First-principles data

compound & space group & system & functional & remark & result \\
\hline
trigonal divanadium nitride (V2N) & P-31m & Ge at an interstitial site (Ge_i) & PBEsol on r2SCAN geometries & not checked against measurements & dissolution energy of Ge, referenced to bulk Ge 4.84 eV \\
ZrO2:Zn,Mo (6.25 and 6.25 cat%, respectively) in the monoclinic P21/c phase & - & relaxed lattice parameters and positions (zero stress), one Zr28Zn2Mo2O64 SQS, no configurational averaging & r2SCAN+rVV10 & - & Zn effective coordination number 4.8; mean bond length at Zn sites 2.067 Å; Zr effective coordination number 6.6; mean bond length at Zr sites 2.137 Å; Mo effective coordination number 5.9; mean bond length at Mo sites 1.952 Å \\
first intermediate in the aqueous cleavage of the Sn-O bond of Sn(CH3)(OH)2-OSn(OH)2CH3 (a cluster model of a tin-oxo resist) by HF2⁻ & - & 3 further explicit waters, etchant at 1 mol/L, a path on which the metal first binds the new group; at this point: with the bond whole and a new group other than water on the metal & B3LYP-D4/C-PCM & - & Sn(central)–O(leaving) bond length 2.225 Å; ∠(new bond, bond to LG) 171 ° \\
dissociation of adsorbed CH3OH into adsorbed CH2OH and H on PF3-precovered Ir(111) (2.9 PF3 per nm²) & - & periodic surface cell of 1.03 square nanometres & harmonic transition-state theory on rev-vdW-DF2 & this method missed its lab check on clean surfaces' barriers; any barrier to entering the layer is left out & log10 of the reactive uptake coefficient at 300 °C, excluding site blocking by the layer -2.8 \\
Na-B co-doped wurtzite ZnO with 4.17% Na and 4.17% B on the cation sites & - & zero external stress, single Zn44Na2B2O48 SQS cell, lowest-lying free (unconstrained) switching path found, 48-f.u. cell & r2SCAN+rVV10 & - & V/N_cation at the transition state 23.36 Å^3; c/a (TS) 1.601; calculated energy band gap (at the transition state) 1.26 eV \\
Hf0.5Zr0.5O2 (polar orthorhombic Pca2₁) doped with Ga on 12.5% of the cation sublattice and charge-balanced by vacancies on 3.12% of O sites & - & (001)-oriented film at -2% epitaxial strain, biaxial, one Hf14Zr14Ga4O62 special quasirandom structure, uniform switching through the Pbcm phase, oxygen ions passing through the cation planes & r2SCAN+rVV10 & includes an atom's hop to another site & average anion displacement relative to the cations 0.793 Å; effective charge per anion over the polarization reversal path -1.98 e \\
rupture of the Si–N linkage of Si(NH2)2(OH)-NH2, a molecular model of silicon nitride, by HF together with H3PO4 in aqueous medium & - & 3 more waters included explicitly, 1 mol dm⁻³ etchant with its components already associated, proceeds associatively & r2SCAN-D4/SMD//B3LYP-D4 & this method missed its lab check & ΔG of the reactant complex vs. separated reactants (25 °C) -30.2 kJ mol⁻¹; free energy of TS1 (Si–F formation with H transfer) relative to the isolated reactants at 25 °C -20.7 kJ mol⁻¹; ΔG of the first intermediate (adduct) vs. separated reactants at 25 °C -63.3 kJ mol⁻¹; relative free energy at 25 °C of the adduct formed as the second intermediate, with the sum of the isolated reactants set to zero -52.6 kJ mol⁻¹; free energy of adduct intermediate IM3 with respect to the isolated reactants at 25 °C -106.7 kJ mol⁻¹; ΔG_IM4 relative to the sum of the isolated reactants (adduct, T = 25 °C) -87.0 kJ mol⁻¹ \\
rutile TiO2 with 4 Zn for Ti and 8 Ta for Ti in 12 formula units & - & lowest arrangement found, stress-free, space group P42/mnm, the ideal rutile cell's axes a ≤ b, single domain at 0 K and fixed strain & GGA-PBEsol & the same calculation in r2SCAN+rVV10 missed its lab check; undoped rutile TiO2 comes out much too soft & relative permittivity ε_r in the b direction from the D–E chord between ±1 MV/cm 39.4; change in polarization along b on applying 1 MV/cm 3.40 μC/cm2; charged energy density for a b-axis field of 1 MV/cm 1.71 J/cm³ \\
In2O3 (Ia-3) doped with molybdenum to 4.8×10²⁰ cm⁻³ (1.56% of the indium sites) & - & periodic array of neutral dopants, site beside 6 O, at the undoped r2SCAN lattice, site symmetry -3 & r²SCAN & not checked against measurements; another form is close in energy, and other methods may prefer it; dopant states pin the Fermi level, so the carrier count is an estimate & spin–orbit coupling (SOC) contribution to the Fermi level position above the conduction band bottom for rigid-band filling of the pure host to the same electron density -0.001 eV \\
α-quartz GeO2 & P3121 & S on O's site, net spin 0 μB at charge +2 and 1 μB at charge +1, in a metastable form at charge +2 & HSE & the same atoms are lower as another defect; a lower electronic state was found; such energies were too low in their lab check & vertical photoluminescence energy for electron capture at charge +2 1.33 eV; E_opt (vertical), hole photoionization to the valence band from charge +2 4.26 eV \\
bare p(2×2)-reconstructed Si0.5Ge0.5(100) with buckled dimers & - & etch step (*Ge)2(*SiCl)GeCl → (*Ge)2GeCl2 + *Si (Cl moving from its neighbour; once the site has reacted with 1 Cl2), lateral cell size: 1.22 nm² & r2SCAN+rVV10 & one random arrangement of the alloy; so low a frequency is only rough & lower bound on the imaginary frequency of the transition state 82 cm^-1 \\
Sc,V-codoped polar orthorhombic HfO2 (Pca2₁) with 3.12% Sc and 3.12% V on the cation sites & - & relaxed lattice parameters and positions (zero stress), one Hf30ScVO64 SQS, no configurational averaging & HSE & not checked against measurements & calculated energy band gap (counting any defect levels) 3.36 eV \\
initially bare GaN(10-10), after adsorbing 8.1 H per nm² & - & 0.99 nm² cell & r2SCAN+rVV10 & - & mean Bader charge before modification of surface Ga bonded to 1 H of the added atoms 1.55 e; mean QTAIM (Bader) atomic charge of surface Ga in the modified surface, 1 added H attached 1.51 e; avg. Ga-N back bond length, surface before modification, intact bonds, surface Ga with 1 added H 1.867 Å; average length of the unbroken Ga–N back bonds after surface modification, for surface Ga atoms with 1 added H attached 1.963 Å \\
silicon (Si) & - & N-Ni pair (N_Si–Ni_i), total magnetic moment 1 μB for q = 0 and 0 μB for q = -1 & HSE06 + one-dimensional multiphonon theory & other routes probably dominate; such values missed their lab check badly, and real capture can be far faster & direct NMP electron capture cross section, 300 K, charge state 0 7.4e-22 cm²; direct NMP electron capture cross section, 150 K, charge state 0 4.1e-24 cm²; direct NMP electron capture cross section, 450 K, charge state 0 1.9e-20 cm²; nonradiative electron capture coefficient at 300 K, direct multiphonon emission, for a center initially in charge state 0 1.5e-14 cm³/s; activation energy of the electron capture cross-section near 300 K, charge state 0 0.21 eV \\
amorphous In-Zn-O with In:Zn = 2:1 & - & O atom (bonded to 3 In and 1 Zn at 1.93 to 2.27 Å), defect-free quenched configuration #4 & r²SCAN & such values missed their lab check; a learned potential made the glass & C_Q(¹⁷O) -2.66 MHz; electric-field-gradient (EFG) asymmetry η 0.84 \\
Au(111) with adsorbed SiH2Cl2 and no other surface species or termination layer & - & non-dissociative adsorption, θ = 0.86 nm⁻² & r2SCAN+rVV10 & the real surface's reconstruction is left out & E_def,surf 0.00 eV; deformation energy of the adsorbate 0.00 eV; interaction energy between the deformed adsorbate and the deformed surface -0.52 eV; E_c^nl contribution to E_ads -0.35 eV; change in zero-point vibrational energy on adsorption 0.00 eV; ω_max of the adsorbate (harmonic) 2272 cm^-1 \\